{"compound": "Rb2AuAgSe2", "space_group": "C2/m", "method": "PBE0", "calculated lowest direct bandgap [eV]": 3.182}